Simulation summary

Task: estimate the HSE06 ΔSCF on r²SCAN+rVV10 geometries result for a surface Zr atom (bonded to 6 O, and to O of the adsorbate; 1.3 Å below the adsorbate-free surface's top heavy atom) beside the adsorbed product of the step O-Zr(C5H5)(NMe2)2* + H2O → O-Zr(C5H5)(NMe2)(OH)* + HNMe2 (earlier: ZrCp(NMe2)3 binds at O-H and loses NMe2 as HNMe2) on hydroxylated monoclinic ZrO₂(1̄11) surface (4.5 bridging OH/nm²) (surface concentration Γ = 0.75 nm⁻²) (remark: its lab check passed, but had no case like this; its calibration, in a metal, may not carry over; the product may have lower forms; less sure for a transition metal in a compound).
Answer: Zr 3d5/2 binding energy (referenced to the vacuum level of the adsorbate-free surface, calibrated to one measured line) 186.43 eV

Task: estimate the HISS result for a Si dangling bond backed by two C and one N near the nitrided SiO₂/4H-SiC(112̄0) interface (0.6 Å into the 4H-SiC from interface 1, total charge 0, reaction: Si-F + H2O → Si-OH + HF) (remark: one path at one site in one model; an end point may not be fully relaxed; the path dips below its start; the reactants have a lower arrangement; not checked against measurements).
Answer: initial-state energy EIS referenced to the isolated neutral passivated dangling bond and H₂O(g) 0.50 eV

Q: What does RPBE ΔSCF on r²SCAN+rVV10 geometries give for an Al atom (bonded to O and 2 C, and to 2 Mo of the surface) of intact adsorbed AlMe2(OiPr) on bare Mo(110) (coverage 0.89 per nm²) (remark: not checked against measurements; at best metastable, as a reacted form is lower)?
A: The core-level Al 2p3/2 binding-energy shift (relative to Al bonded to O and 2 C in gaseous AlMe2(OiPr), after adding the adsorbate-free surface's work function) is -2.13 eV.

Q: What does ωB97X-D3(BJ) give for the reactant complex of the gas-phase ligand exchange Cu(iPr-amd) + Al(CH3)2Cl → CuCl + Al(iPr-amd)(CH3)2 (singlet; iPr-amd: N,N'-diisopropylacetamidinate)?
A: The Al–N separation for the bond created by the reaction is 1.94 Å and the Mayer bond order of the new Al–N bond made by the reaction is 0.71.